DFT results

[r2SCAN] VFe (P4/mmm, no. 123) (remark: doubtful): magnetic moment = 0.41 μB per atom [experimental value: VFe (CuZn type, Pm-3m): saturation moment per atom = 0.49 μB (0 K, ordered state)]
[LDA (VWN)] MoAg4 (I4/m, no. 87): magnetic moment = 0.45 μB per atom
[WC] Ti4CoAg (P4/mmm, no. 123): magnetic moment = 0.06 μB per atom
[LDA] Os2Fe4GaSn (Amm2, no. 38), biaxial ε∥ = -2.4%, (010) plane: magnetic moment = 1.05 μB per atom
[r2SCAN] CrAu5 (Cmmm, no. 65), -3.6% uniaxial strain parallel to [010]: magnetic moment = 0.73 μB per atom
[N12] Ir3Fe (Cmcm): magnetic moment = 0.00 μB per atom
[PBEsol] NpCl3 (P63/m), +1% uniaxial strain along [0001]: magnetic moment = 1.00 μB per atom
[PBEsol] MgFeCl6 (R-3, no. 148), FM ordering: magnetic moment = 0.25 μB per atom
[r2SCAN] KGeVCl6 (C2), spins parallel: magnetic moment = 0.22 μB per atom
[HSE06] Cu2NiO2 (C2/c, no. 15), 90° spin spiral: magnetic moment = 0.00 μB per atom
[rVV10] Fe3Au8 (C2/m), spins ferromagnetic: magnetic moment = 0.84 μB per atom
[HSE06] CoNi4Cu4In3 (P3m1, no. 156), at a pressure of 3 GPa: magnetic moment = 0.25 μB per atom
[r2SCAN] YbMnIn5 (P4/mmm, no. 123) (remark: 4f moments left out): magnetic moment = 0.50 μB per atom
[PBEsol] Co9ZnGa2 (P4/mmm, no. 123), (001)-plane biaxial strain: -4.5%, cell clamped out of plane: magnetic moment = 0.98 μB per atom
[CAM-B3LYP] Mn2GeCl6 (C2/m, no. 12), all spins aligned parallel: magnetic moment = 1.11 μB per atom
[optPBE-vdW] Mn2Co3Al (Cmmm, no. 65), +1% uniaxial strain parallel to [001]: magnetic moment = 1.34 μB per atom
[PBEsol] MgV2ZrO6 (R3, no. 146), (0001)-layered antiferromagnetic order: magnetic moment = 0.01 μB per atom
[r2SCAN] MnPt7 (R-3m, no. 166): magnetic moment = 0.00 μB per atom
[r2SCAN] Mn2B2Ge (Cmmm, no. 65): magnetic moment = 0.78 μB per atom
[LDA] Na3CrH6 (C2/m): magnetic moment = 0.30 μB per atom
[r²SCAN+rVV10] Tl2MnSiS4 (I-42m, no. 121), fixed Tl2MnSiSe4 cell: magnetic moment = 0.00 μB per atom
[r2SCAN] Fe7InCN (F-43m): magnetic moment = 1.71 μB per atom
[LDA] MnFe3Si4 (R3): magnetic moment = 0.08 μB per atom
[r2SCAN] half-Heusler HoNiBi: magnetic moment = 1.26 μB per atom